Simulation summary

B3LYP gives the P_O defect in tetragonal CsAgO (I4/mmm) (1 in 12) a theoretical HOMO-LUMO energy gap ΔE_HL of 2.170 eV, a total spin magnetic moment of the cell of 1 μ_B and a largest single-site spin moment (m_max) of 0.328 μ_B. HSE06 predicts that the Si_Ga defect (next to 1 As and 3 P) in CuPt-ordered GaP₀.₅As₀.₅ (R3m) (25% Si) has a theoretical HOMO-LUMO energy gap ΔE_HL of 0.000 eV. LDA predicts that the Ga_Si defect (site 3 of 5) in orthorhombic ordered Si₀.₅Ge₀.₄Sn₀.₁ (Imm2) (20% Ga) has a theoretical HOMO-LUMO energy gap ΔE_HL of 0.000 eV. LDA gives a neutral W interstitial in WMoSe4 (P-3m1) (36-atom cell) a theoretical HOMO-LUMO energy gap ΔE_HL of 0.000 eV. HSE06 gives Se substituting for S in a sheet of ZrS2 (1 in 24) a theoretical HOMO-LUMO energy gap ΔE_HL of 1.842 eV. PBE predicts that the As_Te defect in rhombohedral PbCdSeTe (R3m) (under +3% of biaxial strain in the (0001) plane (on the ordered crystal's own axes), 1 in 7) has a theoretical HOMO-LUMO energy gap ΔE_HL of 0.000 eV. r2SCAN+D3(BJ)-ATM predicts that the Nbᵢ⁰ defect in tetragonal niobium phosphide (I4₁md) (36-atom cell) has a theoretical HOMO-LUMO energy gap ΔE_HL of 0.000 eV. r2SCAN gives the Va_Ba⁰ defect in tetragonal Ba₂TiPbO₆ (P4mm) (30-atom cell) (remark: doubtful) a theoretical HOMO-LUMO energy gap ΔE_HL of 0.419 eV. vdW-DF gives the Te_Ge⁰ defect in rhombohedral germanium telluride (under +1.6% of biaxial strain in the (0001) plane, 32-atom cell) a theoretical HOMO-LUMO energy gap ΔE_HL of 0.000 eV. HSE03 gives the Tl_Pb defect (site 1 of 4) in tetragonal Pb₂ZnO₃ (P4mm) (12.5% Tl) a theoretical HOMO-LUMO energy gap ΔE_HL of 0.000 eV. PBEsol gives the Pb_In defect (site 1 of 4) in triclinic ordered InP₀.₇₅As₀.₂₅ (P1) (1 in 16) a theoretical HOMO-LUMO energy gap ΔE_HL of 0.000 eV. vdW-DF2 gives Si substituting for N (site 1 of 2) in Sc2GaN3 (Immm) (6.67% Si) (remark: doubtful: the moment doesn't fit the electron count, so bands are partly filled on this k-mesh) a theoretical HOMO-LUMO energy gap ΔE_HL of 0.000 eV.